Simulation summary

When a cluster of 5 Mg atoms on graphene (without surface reaction) is calculated with r2SCAN+rVV10 (remark: this method missed its lab check; a larger cell may hold a lower, longer shape), the energy of the heaped or upright form less the flat-lying form is -0.64 eV.
We ran HSE06 on r2SCAN geometries on a Ga atom (bonded to 4 O; 2.95 Å from the defect) at an O vacancy (charge +2; the missing O was bonded to 2 Ga and 1 Zn; nearest metals Zn at 2.6 Å, Ga at 2.9 Å, Ga at 3.0 Å, Ga at 3.1 Å and Ga at 3.2 Å) in amorphous oxide of Ga and Zn in the atomic ratio 2:1 (remark: such values missed their lab check; a learned potential made the glass) and found that its quadrupole coupling C_Q of ⁷¹Ga is -31.0 MHz.
When an O vacancy holding one H in amorphous InGaZnO4 (charge +1, with H bonded to In at 1.97 Å, In at 2.25 Å, and 2.64 Å from the nearest O) is calculated with r²SCAN (remark: a learned potential made the glass; this method's wavenumbers just missed their lab check), the highest harmonic wavenumber of H is 1107 cm-1 and the Bader charge of H is -0.52 e.
We ran HSE06 on V_O with added F near the a-Al2O3/a-SiO2 interface (z = 0.6 Å into amorphous Al2O3, with z = 0 at interface 1) (remark: one site in one model; this method missed its lab check) and found that its isotropic Al-27 hyperfine coupling of the atom with the most spin (charge state 0) is 593.3 MHz.